Calculated properties

We ran DFT (LDA) on neutral $\mathrm{Al_{i}}$ in LaInAl in P31m, no. 157 (27 atoms/cell) (remark: doubtful: the cells may differ in a second way, such as a distortion that only some of them made, so their differences needn't come from the stated change) and found that its electronic density of states near the Fermi level (within about 0.4 eV) is 0.476 states/eV per atom.
We ran PBEsol+DMFT on corundum-type vanadium sesquioxide and found that its largest screened d-shell local moment in the paramagnetic phase is 1.632 μB and its largest instantaneous d-shell magnetic moment is 2.062 μB.
We ran DFT-PBEsol on the Ge$_{2}$Si$_{5}$C (010) surface in Cm, no. 8 (thickness t = 3.7 Å) and found that its surface energy σ is 0.97 J m-2.
When the Co$_{3}$Cu (11-20) surface in R-3m, no. 166 (thickness t = 6.1 Å) is calculated with MEAM (force field), the surface energy σ is 1.95 J m-2.
We ran MACE-MPA-0 (machine-learned potential) on Mg substituting for Ta in TaCr2 in Fd-3m (1 in 8) and found that its substitution energy is 1.75 eV.
We ran DFT-r2SCAN on the Y$_{5}$Cu$_{4}$Al (110) surface in P4/mmm, no. 123 (thickness t = 4.9 Å) and found that its calculated E$_{gap}$ is 0.00 eV.
When Zn substituting for Al (site 1 of 3) in Ni4AuAl3 in P4/mmm (1 in 12) is calculated with DFT-HSE06, the substitution energy is 1.07 eV.
We ran optB88-vdW on RuCoNiCu2Al5 in Amm2 (remark: doubtful: it includes the strain energy of another functional's geometry) and found that its mixing energy relative to RuNi$_{2}$Cu$_{2}$Al$_{5}$ and RuCo$_{2}$Cu$_{2}$Al$_{5}$ in the Amm2 structure is -6.198 meV/atom.
We ran DFT-PBEsol on Zn substituting for In (4-fold site) in Ba2Mg4In3Ga in C222 (1 in 9) and found that its unit cell dimension a is 7.093 Å, its b-axis lattice constant is 6.723 Å, its unit cell dimension c is 11.67 Å, its ⟨d⟩ from the doped site to its 4 NNs is 2.766 Å and its change in average atomic volume is -1.302 %.
We ran DFT (LDA) on $\mathrm{Hf_{Cr}}$ in C15 TiCr$_{2}$ (1 out of 16) and found that its electronic density of states near the Fermi level (within about 0.4 eV) is 0.812 states/eV per atom.
We ran LAK on SrLiBiTe$_{3}$ in P2$_{1}$/m, no. 11 (remark: doubtful: it includes the strain energy of another functional's geometry) and found that its E$_{f}$ is -0.90 eV per atom.
When $\mathrm{Se_{Te}}$ (site 1 of 2) in Y$_{8}$Bi$_{3}$SbTe$_{4}$ in R-3m, no. 166 (1 out of 8) is calculated with DFT (LDA), the electronic density of states near the Fermi level (within about 0.4 eV) is 0.423 states/eV per atom.
When MgCuP in P6$_{3}$/mmc, no. 194 is calculated with DFT-HSE06, the E$_{f}$ is -0.46 eV per atom.
We ran BEEF-vdW on the DyCd$_{2}$ (11-20) surface in P6/mmm, no. 191 (thickness t = 4.9 Å) and found that its work function φ is 3.73 eV.
When TiNb$_{4}$ in I4/m, no. 87 is calculated with DFT-r2SCAN, the electronic density of states near the Fermi level (within about 0.4 eV) is 1.412 states/eV per atom.
When Fe$_{5}$B$_{2}$ in Cmmm, no. 65 is calculated with DFT-r2SCAN, the magnetization M is 1.74 μB per atom.